DFT results

Crystal	Space group	Theory	Result
AlZrTe	P4/nmm, #129	r2SCAN+rVV10	net moment 0.00 μB per atom
LiTi2CO2	P6_3/mmc, #194	r2SCAN	net moment 0.03 μB per atom
Cd4S7	R3, #146	G0W0@r2SCAN (with r2SCAN's spin-orbit coupling added)	computed least direct gap by G0W0 with spin-orbit coupling 2.56 eV; computed excess of the least direct gap over the band gap by G0W0 with spin-orbit coupling 0.15 eV
BiPd2RhTe2	Pnma, #62	PBEsol	computed band gap 0.00 eV